Calculations on gaseous NFCl (name: chlorofluoronitrogen) with ωB97X-D3(BJ) yield a N-F distance of 1.357 Å, a N-Cl distance of 1.683 Å and a Cl-N-F angle of 107 degrees.